First-principles data

MgZnSe2 (P4/mmm, No. 123) by PBEsol -> atomic volume 20 Å³/atom
AgLi (P4/mmm, No. 123) by PET-OMat-S (machine-learned potential) -> C44 27.50 GPa, isotropic Poisson ratio (VRH) 0.363
Cd2HgZnTe4 (P3m1, No. 156), P3m1 atomic arrangement with 20% mixed pairs by HSE06@PBE -> calculated electronic band gap 0.9 eV
ScCuSTe (Pmm2, No. 25) by rSCAN -> atomic volume 22 Å³/atom
PbSnO2 (Cmc21) by HSE06 -> calculated electronic band gap 2.2 eV
rock-salt HgTe, relaxed from the rocksalt structure by PBEsol -> theoretical density 10.05 g/cm^3, average nearest-neighbor distance 3.004 angstrom, a 6.009 angstrom, minimum nearest-neighbour distance for Hg 3.004 angstrom [lab value: HgTe (F-43m): density 8.08 g/cm³ (single crystal, 298 K)]
YSeH (P-6m2, No. 187), under uniaxial strain of +2.4% in the [11-20] direction, other dimensions fixed by PET-OMAD-S+D3(BJ) (machine-learned potential) -> strain-induced change in total energy 4.990 meV atom⁻¹, uniaxial stress σ (positive in tension) 4.107 GPa
BiAsSe2Te, two-dimensional (2D) nanosheet by HSE06 -> EA 4.8 eV
AlB7N8 (P-6m2, No. 187) by PET-OMAD-S+D3(BJ) (machine-learned potential) -> atomic volume 10 Å³/atom
MoGe2C3 (P63mc, No. 186) by PET-OMat-S (machine-learned potential) -> atomic volume 13 Å³/atom
ScInO3 (P63/mmc, No. 194) by PBEsol -> theoretical density 5.381 g/cm^3, average nearest-neighbor distance 2.105 angstrom, a 3.481 angstrom, c lattice constant 12.22 angstrom, mean distance d_avg of the 5 nearest atoms from the In site 2.066 angstrom
TaVS5 (Pm), at 3 GPa by PBE -> average DOS within approximately ±0.2 eV of the Fermi level 0.446 states/eV per atom, maximum local spin moment 0.000 μB
ScNbO4 (Cmmm), +1.2% biaxial strain in the (010) plane by MACE-MPA-0 (machine-learned potential) -> strain-induced change in total energy 5.428 meV atom⁻¹, average in-plane stress (tensile positive) 5.749 GPa
Cr2IBr5, two-dimensional (2D) nanosheet, biaxial strain ε_∥ = +1% by PBEsol (remark: doubtful) -> EA 4.7 eV
Mo4Se7Te (Pm, No. 6), biaxially strained by +3% in the (001) plane by r2SCAN+rVV10 -> m_e* 0.68 m0
Ca2Cr2O5 (Pbam, No. 55) by r²SCAN (remark: not the ground state; doubtful) -> maximum local spin moment 2.291 μB
SnSiGe2 (P3m1, No. 156), uniaxial strain ∥ [11-20]: +2.4% by PBE (remark: without LO-TO splitting) -> highest phonon wavenumber at q = 0 (without LO–TO splitting) 358 cm⁻¹
In2GaAl3P6 (P-4m2, No. 115), biaxially strained by -2% in the (110) plane by optB88-vdW -> directional harmonic mean hole mass ⟨1/m_h*⟩⁻¹ 0.269 m0
In3AlP2As2 (Cm), -1% biaxial strain in the (001) plane by PET-OMat-S (machine-learned potential) -> strain-induced change in total energy 1.679 meV atom⁻¹, average in-plane stress (tensile positive) -1.029 GPa
Mg2GeO4 (Fd-3m, No. 227), biaxially strained by +2% in the (110) plane by PET-MAD-S 1.6+D3(BJ) (machine-learned potential) -> strain-induced change in total energy 8.787 meV atom⁻¹, average in-plane stress (tensile positive) 6.943 GPa
Hg2SSe (P3m1, No. 156) by PET-OMAD-S+D3(BJ) (machine-learned potential) -> ΔH_f -0.2 eV per atom
Mn2PdAg3O6 (C2/m, No. 12) by PBE+U -> magnetic moment 0.0 Bohr magnetons per atom
A15 V3Si (Pm-3n, No. 223), biaxially strained by -2% in the (001) plane by PBEsol -> average DOS within approximately ±0.2 eV of the Fermi level 1.298 states/eV per atom
TaMoN2 (P63/mmc, No. 194) by MACE-MPA-0 (machine-learned potential) -> ΔH_f -0.7 eV per atom
InF3 (Pm-3m, No. 221), biaxially strained by -3% in the (110) plane by PW91 (remark: doubtful) -> directional harmonic mean hole mass ⟨1/m_h*⟩⁻¹ 2.688 m0
W2Mo2SeTe7 (Pm, No. 6), biaxially strained by +1% in the (001) plane by PBE+D3(BJ) -> average DOS within approximately ±0.4 eV of the Fermi level 0.348 states/eV per atom, strain-induced change in total energy 2.219 meV atom⁻¹, average in-plane stress (tensile positive) 1.516 GPa
GeH2 (P212121) by LDA -> atomic volume 11 Å³/atom
MnBiTe3 (C2/m, No. 12), sheared by +4.5% between the [001] and [010] axes by rev-vdW-DF2 -> average nearest-neighbor distance 2.756 angstrom, minimum first-shell distance around Bi 3.062 angstrom, longest center-to-vertex distance in the Bi coordination polyhedron 3.106 angstrom
Ru4Ge3C (R3, No. 146), uniaxial strain ∥ [0001]: +0.5% by WC (remark: doubtful: the gap is so narrow that the bands may be crossed or inverted) -> calculated E_g (direct) 0.150 eV
cubic K3Sb (Fm-3m), at 3 GPa by GW (G0W0 from LDA) -> calculated E_g (direct) 2.635 eV [lab value: K3Sb (cubic, Fm-3m): band gap 1.4 eV (p-type)]
NaH6SeO6F (R3) by SevenNet-0 (machine-learned potential) -> isotropic shear modulus μ (Hill approximation) 16.56 GPa, Young's modulus (Voigt–Reuss–Hill average) 42.92 GPa, C11 56.80 GPa, C12 18.64 GPa, C13 26.26 GPa, C33 60.64 GPa
Ga3AlN4 (Pmc21, No. 26), uniaxial strain ∥ [100]: -1.5% by PBE -> longest center-to-vertex distance in the N coordination polyhedron 1.987 angstrom, ⟨ε_⊥⟩ 0.345 %